Computed values

rhombohedral Sc₃In₃SnSe₇ in R3, rhombohedral / r2SCAN+rVV10 / lowest optical vibration at Γ: 34 cm⁻¹ / highest vibration at Γ, with the longitudinal shift: 276 cm⁻¹
perovskite potassium copper fluoride in I4/mcm, tetragonal / r2SCAN+rVV10 / lowest optical vibration at Γ: 58 cm⁻¹ / highest vibration at Γ, without the longitudinal shift: 503 cm⁻¹
tetragonal TlHgBr₃ in P4/mmm, tetragonal / r2SCAN+rVV10 / lowest optical vibration at Γ: 10 cm⁻¹ / highest vibration at Γ, with the longitudinal shift: 211 cm⁻¹ / mean frequency of the polar vibrations: 12 cm⁻¹
tetragonal LaPS₄ in I4₁/acd, tetragonal / r2SCAN+rVV10 / lowest optical vibration at Γ: 47 cm⁻¹ / highest vibration at Γ, with the longitudinal shift: 589 cm⁻¹ / lowest polar vibration: 100 cm⁻¹ / static birefringence: 0.26
rhombohedral lithium trifluoroberyllate (LiBeF₃) in R3̄, rhombohedral / r2SCAN+rVV10 / lowest optical vibration at Γ: 79 cm⁻¹ / highest vibration at Γ, with the longitudinal shift: 996 cm⁻¹
tetragonal lithium tetraborate (Li₂B₄O₇) in I4₁cd, tetragonal / r2SCAN+rVV10 / lowest optical vibration at Γ: 107 cm⁻¹ / highest vibration at Γ, with the longitudinal shift: 1512 cm⁻¹
monoclinic LiCuSb₂S₄ in P2₁/m, monoclinic / r2SCAN+rVV10 / lowest optical vibration at Γ: 26 cm⁻¹ / highest vibration at Γ, with the longitudinal shift: 426 cm⁻¹ / lowest polar vibration: 26 cm⁻¹ / static birefringence: 2.82
cubic TiMoBe₄ in F4̄3m, cubic / DFT (PBEsol) / lowest optical vibration at Γ: 243 cm⁻¹ / highest vibration at Γ, without the longitudinal shift: 722 cm⁻¹ / root-mean-square frequency of the vibrations: 422 cm⁻¹
orthorhombic ErSCl in Pmmn, orthorhombic / r2SCAN+rVV10 / lowest optical vibration at Γ: 67 cm⁻¹ / highest vibration at Γ, with the longitudinal shift: 358 cm⁻¹ / least principal static permittivity: 5.28
orthorhombic Rb₂PdTe₂ in Immm, orthorhombic / r2SCAN+rVV10 / lowest optical vibration at Γ: 43 cm⁻¹ / highest vibration at Γ, with the longitudinal shift: 202 cm⁻¹
tetragonal CsBS₂ in I4/mcm, tetragonal / r2SCAN+rVV10 / lowest optical vibration at Γ: 24 cm⁻¹ / highest vibration at Γ, with the longitudinal shift: 1361 cm⁻¹
rhombohedral SrAg₂Sn₂Te₄ in R3̄m, rhombohedral / r2SCAN+rVV10 / lowest optical vibration at Γ: 24 cm⁻¹ / highest vibration at Γ, with the longitudinal shift: 160 cm⁻¹
orthorhombic CsCdScTe₃ in Cmcm, orthorhombic / r2SCAN+rVV10 / lowest optical vibration at Γ: 38 cm⁻¹ / highest vibration at Γ, with the longitudinal shift: 229 cm⁻¹
orthorhombic LiSrP in Pnma, orthorhombic / r2SCAN+rVV10 / lowest optical vibration at Γ: 85 cm⁻¹ / highest vibration at Γ, with the longitudinal shift: 410 cm⁻¹
orthorhombic YSBr in Pmmn, orthorhombic / r2SCAN+rVV10 / lowest optical vibration at Γ: 50 cm⁻¹ / highest vibration at Γ, with the longitudinal shift: 366 cm⁻¹ / least principal static permittivity: 5.38
olivine-type sodium tetrafluoroberyllate / r2SCAN+rVV10 / lowest optical vibration at Γ: 59 cm⁻¹ / highest vibration at Γ, without the longitudinal shift: 866 cm⁻¹
rhombohedral ScSbO₃ in R3̄, rhombohedral / r2SCAN+D4 / lowest optical vibration at Γ: 140 cm⁻¹ / highest vibration at Γ, with the longitudinal shift: 764 cm⁻¹ / least principal static permittivity: 6.36
hexagonal YTh₃ in P6̄m2, hexagonal / DFT (PBEsol) / lowest optical vibration at Γ: 37 cm⁻¹ / highest vibration at Γ, without the longitudinal shift: 126 cm⁻¹ / frequency of Y in step with its own copies: 79 cm⁻¹
tetragonal Rb₃LuF₆ in I4/mmm, tetragonal / r2SCAN+rVV10 / lowest optical vibration at Γ: -131 cm⁻¹ / highest vibration at Γ, with the longitudinal shift: 528 cm⁻¹
monoclinic CsPbClF₂ in Cm, monoclinic / r2SCAN+rVV10 / lowest optical vibration at Γ: 60 cm⁻¹ / highest vibration at Γ, with the longitudinal shift: 319 cm⁻¹ / mean frequency of the polar vibrations: 106 cm⁻¹
orthorhombic rubidium tribromide (RbBr₃) in Cmcm, orthorhombic / r2SCAN+rVV10 / lowest optical vibration at Γ: -38 cm⁻¹ / highest vibration at Γ, with the longitudinal shift: 228 cm⁻¹
monoclinic La₂SnS₄ in Cc, monoclinic / r2SCAN+rVV10 / lowest optical vibration at Γ: 55 cm⁻¹ / highest vibration at Γ, with the longitudinal shift: 297 cm⁻¹
orthorhombic NaGaI₂ in Cmcm, orthorhombic / r2SCAN+rVV10 / lowest optical vibration at Γ: -11 cm⁻¹ / highest vibration at Γ, with the longitudinal shift: 188 cm⁻¹
monoclinic ordered As₂Te₁.₅S₁.₅ in P2₁, monoclinic / r2SCAN+rVV10 / lowest optical vibration at Γ: 24 cm⁻¹ / highest vibration at Γ, with the longitudinal shift: 368 cm⁻¹
Na2LiPO4 in I-4 / r2SCAN+rVV10 / lowest optical vibration at Γ: 90 cm⁻¹ / highest vibration at Γ, with the longitudinal shift: 1111 cm⁻¹
orthorhombic Na₂GeBr₄ in Fmm2, orthorhombic / r2SCAN+rVV10 / lowest optical vibration at Γ: 42 cm⁻¹ / highest vibration at Γ, with the longitudinal shift: 224 cm⁻¹ / mean frequency of the polar vibrations: 93 cm⁻¹
molybdomenite (lead selenite) / r2SCAN+rVV10 / lowest optical vibration at Γ: 55 cm⁻¹ / highest vibration at Γ, with the longitudinal shift: 810 cm⁻¹ / least principal static permittivity: 14.37
triclinic ordered KNaSe₁.₅S₁.₅ in P1, triclinic / r2SCAN+rVV10 / lowest optical vibration at Γ: 53 cm⁻¹ / highest vibration at Γ, with the longitudinal shift: 367 cm⁻¹
Na2CuSbBr6 in R3 / r2SCAN+rVV10 / lowest optical vibration at Γ: 40 cm⁻¹ / highest vibration at Γ, with the longitudinal shift: 214 cm⁻¹
tetragonal NaCuTe in P4/nmm, tetragonal / r2SCAN+rVV10 / lowest optical vibration at Γ: -26 cm⁻¹ / highest vibration at Γ, with the longitudinal shift: 188 cm⁻¹
Rb3TaO4 in P-1 / r2SCAN+rVV10 / lowest optical vibration at Γ: 30 cm⁻¹ / highest vibration at Γ, with the longitudinal shift: 851 cm⁻¹
monoclinic lead tin fluoride (PbSnF₄) in P2/c, monoclinic / r2SCAN+rVV10 / lowest optical vibration at Γ: 42 cm⁻¹ / highest vibration at Γ, with the longitudinal shift: 442 cm⁻¹ / least principal static permittivity: 12.68